Q: What does DFT-PBEsol give for a Sb atom occupying a P lattice site (Sb_{P}) in Ga4As3P in P-43m (1 in 4) (remark: doubtful)?
A: The substitution energy E_sub is 0.66 eV.

Task: estimate the PET-MAD-S 1.6 (machine-learned potential) result for a Sn atom occupying an In lattice site (Sn_{In}) in InGaAsSb in R3m (1 in 7).
Answer: substitution energy E_sub 0.38 eV

Task: estimate the PET-MAD-S 1.6 (machine-learned potential) result for S substituting for Se in PtSeTe in P3m1 (1 in 9).
Answer: substitution energy E_sub 0.09 eV

Task: estimate the MACE-MPA-0 (machine-learned potential) result for a Nb atom occupying a Ru lattice site (Nb_{Ru}) in rutile ruthenia (1 in 8).
Answer: substitution energy E_sub -4.19 eV

Task: estimate the DFT (LDA) result for C substituting for P in pyrite-type SiP2 in Pa-3 (1 in 16).
Answer: substitution energy E_sub 2.05 eV

Q: What does r2SCAN+D3(BJ) give for a Te atom occupying a Se lattice site (Te_{Se}) (site 4 of 4) in InGa3Se4 in P3m1 (1 in 16)?
A: The substitution energy E_sub is 0.56 eV.

Q: What does PBE+D3(BJ) give for a Mo atom occupying a Sb lattice site (Mo_{Sb}) (site 3 of 3) in BiSbTe2 in P3m1 (1 in 9) (remark: doubtful)?
A: The substitution energy E_sub is 2.52 eV.

Q: What does DFT-PBEsol give for a B atom occupying a Si lattice site (B_{Si}) (next to 1 Ge and 3 Sn) in Si2GeSn in R3m (1 in 14) (remark: doubtful: it includes the strain energy of another functional's geometry)?
A: The substitution energy E_sub is 0.64 eV.

Q: What does DFT (LDA) give for Sb substituting for P in LiPF6 in R-3 (1 in 4) (remark: doubtful: it includes the strain energy of another functional's geometry)?
A: The substitution energy E_sub is 1.99 eV.

Task: estimate the PET-OMat-S (machine-learned potential) result for S substituting for P in SrCuP in P63/mmc (1 in 8).
Answer: substitution energy E_sub -0.48 eV

Task: estimate the SevenNet-l3i5 (machine-learned potential) result for Nb substituting for Zr in ZrNi4Zn in F-43m (1 in 4).
Answer: substitution energy E_sub 1.20 eV

Q: What does DFT (r2SCAN) give for a Te atom occupying a Br lattice site (Te_{Br}) (site 3 of 3) in PdTa2N3Br3 in Cm (1 in 9) (remark: doubtful: it includes the strain energy of another functional's geometry)?
A: The substitution energy E_sub is 1.52 eV.

Q: What does DFT-PBE give for a Sb atom occupying a Ge lattice site (Sb_{Ge}) in a sheet of GeCrTe3 (1 in 6) (remark: doubtful: it includes the strain energy of another functional's geometry)?
A: The substitution energy E_sub is 0.33 eV.

Task: estimate the PET-OMat-S (machine-learned potential) result for Bi substituting for Te (next to 3 V) in WVS2Te2 in P3m1 (1 in 8) (remark: doubtful: it includes the strain energy of another functional's geometry).
Answer: substitution energy E_sub 0.83 eV

Q: What does rev-vdW-DF2 give for P substituting for S (next to 3 Ge) in SnGeS4 in P-3m1 (1 in 16)?
A: The substitution energy E_sub is 1.76 eV.

Q: What does DFT (r2SCAN) give for Bi substituting for Sn in SnSi3 in P21/m (1 in 8)?
A: The substitution energy E_sub is 0.94 eV.